Calculated properties

We ran PBEsol+D3(BJ) on BiTlNa2IBr5 in No. 1 (remark: doubtful: it includes the strain energy of another functional's geometry) and found that its mixing enthalpy with respect to R3 Na2TlBiI6 and R3 Na2TlBiBr6 is 4.547 meV/atom. When BiTlNa2I4Br2 in No. 1 is calculated with vdW-DF-C09 (remark: doubtful: it includes the strain energy of another functional's geometry), the mixing enthalpy with respect to R3 Na2TlBiI6 and R3 Na2TlBiBr6 is 6.800 meV/atom.